Q: What does HSE06 give for pseudo-hollandite Cr5TlS8 (remark: not the ground state)?
A: The computed largest spacing between adjacent energy levels near the Fermi level is 1.621 eV, the computed electronic gap between occupied and empty levels is 1.621 eV and the maximum local spin moment is 2.982 μ_B.

Q: What does r2SCAN give for the (100) surface of monoclinic Nb4Ti (C2/m, no. 12) (6.7 Å thick)?
A: The density of states within about 0.2 eV of the Fermi energy is 1.174 states/eV per atom.

Q: What does PBEsol give for neutral hydrogen at an interstitial site (H_i) in rhombohedral ZnMg3Ba2 (R-3m, no. 166) (supercell size: 24 atoms, reference: pure elements)?
A: The E_form is -0.41 eV.

Task: estimate the MS2 result for cubic RuFeSr2O6 (Fm-3m, no. 225).
Answer: magnetic moment per atom 0.77 Bohr magnetons per atom

Q: What does r2SCAN give for lanthanum replacing scandium (La_Sc) in rhombohedral Sc3O (R-3c, no. 167) (substitution level 1/24)?
A: The substitution energy E_sub is 0.82 eV.

Task: estimate the r²SCAN+D4 result for a neutral vacancy on the cadmium sublattice (V_Cd) (site 5 of 5) in trigonal Cd5MgS6 (P3m1, no. 156) (supercell size: 48 atoms, reference: pure elements).
Answer: E_form 4.81 eV

Q: What does PET-OMAD-S (machine-learned potential) give for a neutral vacancy on the lanthanum sublattice (V_La) in tetragonal Sn3CuRh4La2 (P-4m2, no. 115) (supercell size: 30 atoms, reference: pure elements) (remark: doubtful: it relaxed to a cell whose proportions differ from the given one's by over 8%)?
A: The E_form is 3.84 eV.

Task: estimate the PBEsol result for selenium replacing titanium (Se_Ti) in ramsdellite-type titanium(IV) oxide (substitution level 1/8).
Answer: substitution energy E_sub 7.47 eV

Task: estimate the LDA result for a sheet of TiF.
Answer: density of states within about 0.4 eV of the Fermi energy 0.367 states/eV per atom

Task: estimate the r2SCAN result for the (001) surface of rock-salt zirconium(III) nitride (Fm-3m, no. 225) (6.8 Å thick) (remark: doubtful).
Answer: electron work function 2.08 eV
In experiments on ZrN (Fm-3m), the work function is 3.9 eV.

Task: estimate the r2SCAN result for monoclinic AgMo5 (C2/m, no. 12).
Answer: cell parameter a 9.466 Å, lattice constant b 4.484 Å and lattice constant c 5.509 Å

Q: What does r2SCAN give for the (11-20) surface of rhombohedral Ag3Mg4Ge (R-3m, no. 166) (11.6 Å thick)?
A: The electron work function is 4.02 eV.